* cadmium germanium arsenide [Pna2_1, orthorhombic], start: r²SCAN, carriers: holes: G0W0@r²SCAN, with spin-orbit coupling where it matters, averaged at 300 K, over all directions G₀W₀ mean hole effective mass mh* 0.27 m_e; vs observed: CdGeAs2 (chalcopyrite, I-42d): hole mass = 0.3 m_e (300 K)
* Ag3HgVO4 [P1, triclinic], start: r²SCAN, carriers: holes: G0W0@r²SCAN, with spin-orbit coupling where it matters, averaged at 300 K, over all directions G₀W₀ mean hole effective mass mh* 0.85 m_e
* BaCaIn4As2P2 [P-3m1, trigonal], start: r²SCAN, carriers: holes: G0W0@r²SCAN, with spin-orbit coupling where it matters, averaged at 300 K, over all directions G₀W₀ mean hole effective mass mh* 0.17 m_e
* bismuth scandate [R3c, rhombohedral]: G0W0@r²SCAN, with spin-orbit coupling where it matters, averaged at 300 K, over all directions G₀W₀ mean hole effective mass mh* 3.20 m_e
* 2H-silicon carbide: G0W0@r²SCAN, with spin-orbit coupling where it matters, averaged at 300 K, over all directions G₀W₀ mean hole effective mass mh* 1.18 m_e; vs observed: SiC (α, hexagonal, P63mc): hole mass = 1 m_e
* Ba2HfTiO6 [Fm-3m]: G0W0@r²SCAN, with spin-orbit coupling where it matters, averaged at 300 K, over all directions G₀W₀ mean hole effective mass mh* 1.93 m_e